| formula | space group | functional | remark | result |
|---|---|---|---|---|
| KTl(CN)₄ | No. 88 | DFT (r2SCAN) | - | elastic modulus c16 1.1 GPa |
| C₁₆H₂₁AlClN | No. 2 | r²SCAN+rVV10 | - | modulus of the aluminum nuclear quadrupole coupling e²Qq/h 25.3 MHz; frequency of the uppermost Al NQR line 7.29 MHz; EFG Vzz (Cl) 9.02 ×10²¹ V/m²; EFG asymmetry (Cl) 0.18; modulus of the chlorine nuclear quadrupole coupling e²Qq/h 17.8 MHz; frequency of the uppermost Cl NQR line 8.96 MHz |
| K2CaAs2O7 | P21/c | DFT (r2SCAN) | - | As–O nearest-neighbor distance 1.66 Å; Ca–O nearest-neighbor distance 2.32 Å; K–O nearest-neighbor distance 2.75 Å |
| La6C3F2 | C2/m | DFT (r2SCAN) | - | density of electronic states at εF 0.44 per eV per atom |
| CeCu₂NpO₂S₂ | No. 99 | DFT (r2SCAN) | - | Bader volume averaged over Ce sites 18.1 Å3; Bader volume averaged over Cu sites 12.4 Å3; Bader volume averaged over Np sites 18.9 Å3; Bader volume averaged over O sites 12.0 Å3; Bader volume averaged over S sites 21.8 Å3 |
| Mg₃Rh₂Pt | No. 65 | DFT (r2SCAN) | - | bandwidth of hyperbolic dispersion 0.00 eV; mean ε2 over 800–2500 nm (interband only, no Drude term) 25 |
| V₃O₂F₅ | No. 71 | r²SCAN+U | - | distance to the convex hull 115 meV per atom; calculated density 2.95 g/cm^3 |
| Ti₅VFe₄ | No. 123 | DFT (r2SCAN) | - | bare plasma frequency ωpl 2.79 eV; Fermi velocity vF (rms) 2.88 ×10⁵ m/s; product of electrical resistivity ρ and carrier mean free path λ 22.0 ×10⁻¹⁶ Ω m²; lowest plasma frequency ωp 2.05 eV; largest principal plasma frequency 3.09 eV; ρλ along the most favorable axis 17.4 ×10⁻¹⁶ Ω m² |
| Rb₃RuO₃ | No. 63 | DFT (r2SCAN) | - | distance to the convex hull 0.0 meV per atom; cohesive energy per atom 3.76 eV per atom; calculated density 4.29 g/cm^3 |
| Sr3Pd4Al4 | Immm | DFT (r2SCAN) | metallic, and in good metals electrons carry most of the heat | Pugh's ratio B/G 2.39; speed of sound (longitudinal) 4.51 km s⁻¹; transverse sound velocity 2.34 km s⁻¹; mean sound speed 2.62 km s⁻¹; Debye temperature θD 282 K; κph,min 0.67 W/(m K) |
| ZnSc₂O₄ | No. 227 | r²SCAN with spin–orbit coupling | - | valence-band split-off energy 0.017 eV; valence-band spin-splitting energy 0.00 meV; α (VB spin splitting) 0.00 eV Å; conduction-electron spin splitting 0.00 meV; spin-splitting parameter α of the conduction band 0.00 eV Å |
| Y8Ge3Se3S | R-3m | r²SCAN+rVV10 | - | unscreened Drude plasma frequency ħω_p 2.32 eV; first (lowest) plasmon energy 15.80 eV; total solar absorptance of an opaque surface 59 %; T_lum (film thickness 10 nm) 42 %; bandwidth of hyperbolic dispersion 0.00 eV; mean ε2 over 800–2500 nm (interband only, no Drude term) 18 |